r2SCAN+U predicts that MnP4O12 (Pbcn) has an electron density-of-states effective mass of 12 mₑ, an effective density of states in the conduction band at 300 K of 1e+21 per cm³, an E(next same-spin CB) − E(lowest CB) of 0.00 eV, a separation between the spin-up and spin-down conduction band minima of 0.94 eV, a hole effective mass of 28 mₑ and a density of states effective mass of holes of 16 mₑ. r2SCAN+rVV10 gives C8H10Cl2N6Zn (C2/c) an electron density-of-states effective mass of 4.3 mₑ, an effective density of states in the conduction band at 300 K of 2.2e+20 per cm³, an energy separation between the two lowest conduction bands of 0.07 eV, a hole effective mass of 2.2 mₑ, a density of states effective mass of holes of 2.6 mₑ and an effective valence band density of states (300 K) of 1e+20 per cm³. DFT-r2SCAN predicts that CaMg3O4 (Pmmm) has an electron density-of-states effective mass of 0.36 mₑ, an effective density of states in the conduction band at 300 K of 5.5e+18 per cm³, an energy separation between the two lowest conduction bands of 1.11 eV, a hole effective mass of 1.8 mₑ, a density of states effective mass of holes of 2.9 mₑ and an effective valence band density of states (300 K) of 1.2e+20 per cm³. DFT-r2SCAN predicts that K2ZnSi2O6 (C2221) has an electron density-of-states effective mass of 0.46 mₑ, an effective density of states in the conduction band at 300 K of 7.9e+18 per cm³, an energy separation between the two lowest conduction bands of 1.38 eV, a hole effective mass of 6.3 mₑ, a density of states effective mass of holes of 6.5 mₑ and an effective valence band density of states (300 K) of 4.2e+20 per cm³. DFT-r2SCAN gives Eu3RuO7 (Cmcm) an electron density-of-states effective mass of 22 mₑ, an effective density of states in the conduction band at 300 K of 2.6e+21 per cm³, an E(next same-spin CB) − E(lowest CB) of 0.00 eV, a hole effective mass of 6.1 mₑ, a density of states effective mass of holes of 13 mₑ and an effective valence band density of states (300 K) of 1.2e+21 per cm³. DFT-r2SCAN gives FrNp2O6 (P-1) an electron density-of-states effective mass of 5.3 mₑ, an effective density of states in the conduction band at 300 K of 3e+20 per cm³, an E(next same-spin CB) − E(lowest CB) of 0.02 eV, a separation between the spin-up and spin-down conduction band minima of 0.05 eV, a hole effective mass of 23 mₑ and a density of states effective mass of holes of 12 mₑ. DFT-r2SCAN predicts that K2LaPuO6 (Fm-3m) has an electron density-of-states effective mass of 24 mₑ, an effective density of states in the conduction band at 300 K of 2.9e+21 per cm³, an E(next same-spin CB) − E(lowest CB) of 0.00 eV, a hole effective mass of 2.2 mₑ, a density of states effective mass of holes of 6.2 mₑ and an effective valence band density of states (300 K) of 3.9e+20 per cm³. r2SCAN+U predicts that CuCoV4O12 (P1) has an electron density-of-states effective mass of 9.4 mₑ, an effective density of states in the conduction band at 300 K of 7.2e+20 per cm³, an E(next same-spin CB) − E(lowest CB) of 1.11 eV, a hole effective mass of 20 mₑ, a density of states effective mass of holes of 12 mₑ and an effective valence band density of states (300 K) of 1.1e+21 per cm³. r2SCAN+U+rVV10 predicts that Cs2VBr5Cl (Fmm2) has an electron density-of-states effective mass of 1.4 mₑ, an effective density of states in the conduction band at 300 K of 4.4e+19 per cm³, an E(next same-spin CB) − E(lowest CB) of 0.17 eV, a separation between the spin-up and spin-down conduction band minima of 0.92 eV, a hole effective mass of 1.5 mₑ and a density of states effective mass of holes of 2.7 mₑ. r2SCAN+rVV10 predicts that Tl3Er2TmTe6 (C2/m) has an electron density-of-states effective mass of 2.9 mₑ, an effective density of states in the conduction band at 300 K of 1.2e+20 per cm³, an energy separation between the two lowest conduction bands of 0.08 eV, a hole effective mass of 0.22 mₑ, a density of states effective mass of holes of 0.22 mₑ and an effective valence band density of states (300 K) of 2.6e+18 per cm³. DFT-r2SCAN predicts that tetragonal niobium oxyphosphate has an electron density-of-states effective mass of 5.0 mₑ, an effective density of states in the conduction band at 300 K of 2.8e+20 per cm³, an energy separation between the two lowest conduction bands of 0.00 eV, a hole effective mass of 2.5 mₑ, a density of states effective mass of holes of 6.8 mₑ and an effective valence band density of states (300 K) of 4.5e+20 per cm³. DFT-r2SCAN gives MgAlH5 (C2221) an electron density-of-states effective mass of 0.80 mₑ, an effective density of states in the conduction band at 300 K of 1.8e+19 per cm³, an energy separation between the two lowest conduction bands of 0.86 eV, a hole effective mass of 1.1 mₑ, a density of states effective mass of holes of 1.8 mₑ and an effective valence band density of states (300 K) of 6.1e+19 per cm³. r2SCAN+U predicts that Ba2PaWO6 (Fm-3m) has an electron density-of-states effective mass of 37 mₑ, an effective density of states in the conduction band at 300 K of 5.7e+21 per cm³, an E(next same-spin CB) − E(lowest CB) of 0.01 eV, a hole effective mass of 1.0 mₑ, a density of states effective mass of holes of 2.2 mₑ and an effective valence band density of states (300 K) of 8e+19 per cm³. DFT-r2SCAN predicts that KBaAmO4 (I4mm) has an electron density-of-states effective mass of 20 mₑ, an effective density of states in the conduction band at 300 K of 2.2e+21 per cm³, an E(next same-spin CB) − E(lowest CB) of 0.00 eV, a hole effective mass of 7.5 mₑ, a density of states effective mass of holes of 6.4 mₑ and an effective valence band density of states (300 K) of 4e+20 per cm³. DFT-r2SCAN gives Rb2KTmF6 (C2/m) an electron density-of-states effective mass of 0.53 mₑ, an effective density of states in the conduction band at 300 K of 9.8e+18 per cm³, an energy separation between the two lowest conduction bands of 2.38 eV, a hole effective mass of 17 mₑ, a density of states effective mass of holes of 12 mₑ and an effective valence band density of states (300 K) of 1.1e+21 per cm³. DFT-r2SCAN gives ferroelectric colemanite (CaB3O4(OH)3·H2O) an electron density-of-states effective mass of 0.57 mₑ, an effective density of states in the conduction band at 300 K of 1.1e+19 per cm³, an energy separation between the two lowest conduction bands of 0.95 eV, a hole effective mass of 14 mₑ, a density of states effective mass of holes of 16 mₑ and an effective valence band density of states (300 K) of 1.6e+21 per cm³. DFT-r2SCAN predicts that Li7B18Cl (Amm2) has an electron density-of-states effective mass of 0.41 mₑ, an effective density of states in the conduction band at 300 K of 6.6e+18 per cm³, an energy separation between the two lowest conduction bands of 0.67 eV, a hole effective mass of 0.35 mₑ, a density of states effective mass of holes of 0.44 mₑ and an effective valence band density of states (300 K) of 7.4e+18 per cm³. DFT-r2SCAN gives Ba2SrIrO6 (Fm-3m) an electron density-of-states effective mass of 1.3 mₑ, an effective density of states in the conduction band at 300 K of 3.8e+19 per cm³, an E(next same-spin CB) − E(lowest CB) of 0.46 eV, a hole effective mass of 2.7 mₑ, a density of states effective mass of holes of 3.4 mₑ and an effective valence band density of states (300 K) of 1.5e+20 per cm³. DFT-r2SCAN gives SrCa2S3 (Immm) an electron density-of-states effective mass of 1.1 mₑ, an effective density of states in the conduction band at 300 K of 2.8e+19 per cm³, an energy separation between the two lowest conduction bands of 0.66 eV, a hole effective mass of 0.91 mₑ, a density of states effective mass of holes of 1.5 mₑ and an effective valence band density of states (300 K) of 4.8e+19 per cm³. r2SCAN+U gives BaMnP2O7 (P-1) an electron density-of-states effective mass of 0.56 mₑ, an effective density of states in the conduction band at 300 K of 1e+19 per cm³, an E(next same-spin CB) − E(lowest CB) of 0.51 eV, a density of states effective mass of holes of 19 mₑ, an effective valence band density of states (300 K) of 2.1e+21 per cm³ and an energy offset ΔE to the next same-spin valence band of 0.00 eV. r2SCAN+U gives RbMnP2O7 (P21/c) an electron density-of-states effective mass of 3.1 mₑ, an effective density of states in the conduction band at 300 K of 1.4e+20 per cm³, an E(next same-spin CB) − E(lowest CB) of 0.66 eV, a hole effective mass of 7.3 mₑ, a density of states effective mass of holes of 6.6 mₑ and an effective valence band density of states (300 K) of 4.3e+20 per cm³. DFT-r2SCAN predicts that Zr3SiO8 (I-42m) has an electron density-of-states effective mass of 3.5 mₑ, an effective density of states in the conduction band at 300 K of 1.6e+20 per cm³, an energy separation between the two lowest conduction bands of 0.00 eV, a hole effective mass of 2.8 mₑ, a density of states effective mass of holes of 4.8 mₑ and an effective valence band density of states (300 K) of 2.6e+20 per cm³. r2SCAN+rVV10 gives ordered Rb0.5K0.5ZnSb (P-3m1) an electron density-of-states effective mass of 0.15 mₑ, an effective density of states in the conduction band at 300 K of 1.5e+18 per cm³, an energy separation between the two lowest conduction bands of 0.04 eV, a hole effective mass of 0.34 mₑ, a density of states effective mass of holes of 0.92 mₑ and an effective valence band density of states (300 K) of 2.2e+19 per cm³. r2SCAN+rVV10 gives MgSb4Te7 (P-3m1) an electron density-of-states effective mass of 0.46 mₑ, an effective density of states in the conduction band at 300 K of 7.9e+18 per cm³, an energy separation between the two lowest conduction bands of 0.00 eV, a hole effective mass of 0.20 mₑ, a density of states effective mass of holes of 0.18 mₑ and an effective valence band density of states (300 K) of 1.9e+18 per cm³. DFT-r2SCAN predicts that Ca3O2(AsO4) (Cmc21) has an electron density-of-states effective mass of 6.0 mₑ, an effective density of states in the conduction band at 300 K of 3.7e+20 per cm³, an E(next same-spin CB) − E(lowest CB) of 0.00 eV, a hole effective mass of 4.1 mₑ, a density of states effective mass of holes of 6.4 mₑ and an effective valence band density of states (300 K) of 4e+20 per cm³. DFT-r2SCAN gives lanthanum fluoride (P63cm) an electron density-of-states effective mass of 46 mₑ, an effective density of states in the conduction band at 300 K of 7.9e+21 per cm³, an energy separation between the two lowest conduction bands of 0.00 eV, a hole effective mass of 2.5 mₑ, a density of states effective mass of holes of 3.5 mₑ and an effective valence band density of states (300 K) of 1.6e+20 per cm³. DFT-r2SCAN gives Cs2NaNbF6 (Fm-3m) an electron density-of-states effective mass of 11 mₑ, an effective density of states in the conduction band at 300 K of 9e+20 per cm³, an E(next same-spin CB) − E(lowest CB) of 0.93 eV, a density of states effective mass of holes of 47 mₑ, an effective valence band density of states (300 K) of 8.1e+21 per cm³ and an energy offset ΔE to the next same-spin valence band of 0.00 eV. r2SCAN+rVV10 gives CsCeTiS4 (P21/m) an electron density-of-states effective mass of 17 mₑ, an effective density of states in the conduction band at 300 K of 1.7e+21 per cm³, an E(next same-spin CB) − E(lowest CB) of 0.00 eV, a separation between the spin-up and spin-down conduction band minima of 0.31 eV, a density of states effective mass of holes of 20 mₑ and an effective valence band density of states (300 K) of 2.2e+21 per cm³. r2SCAN+rVV10 predicts that C14H14BrNO2 (Cc) has an electron density-of-states effective mass of 7.6 mₑ, an effective density of states in the conduction band at 300 K of 5.2e+20 per cm³, an energy separation between the two lowest conduction bands of 0.00 eV, a hole effective mass of 26 mₑ, a density of states effective mass of holes of 16 mₑ and an effective valence band density of states (300 K) of 1.6e+21 per cm³. r2SCAN+rVV10 gives Rb3K3MgCl8 (R-3m) an electron density-of-states effective mass of 0.51 mₑ, an effective density of states in the conduction band at 300 K of 9.1e+18 per cm³, an energy separation between the two lowest conduction bands of 1.61 eV, a hole effective mass of 6.2 mₑ, a density of states effective mass of holes of 14 mₑ and an effective valence band density of states (300 K) of 1.3e+21 per cm³. r2SCAN+U predicts that SrBiCoRuO6 (Pc) has an electron density-of-states effective mass of 4.0 mₑ, an effective density of states in the conduction band at 300 K of 2e+20 per cm³, an E(next same-spin CB) − E(lowest CB) of 0.08 eV, a hole effective mass of 6.0 mₑ, a density of states effective mass of holes of 7.7 mₑ and an effective valence band density of states (300 K) of 5.3e+20 per cm³. r2SCAN+U gives Ra2NbVO6 (I4/mmm) an electron density-of-states effective mass of 1.7 mₑ, an effective density of states in the conduction band at 300 K of 5.6e+19 per cm³, an E(next same-spin CB) − E(lowest CB) of 0.73 eV, a hole effective mass of 6.1 mₑ, a density of states effective mass of holes of 9.0 mₑ and an effective valence band density of states (300 K) of 6.7e+20 per cm³.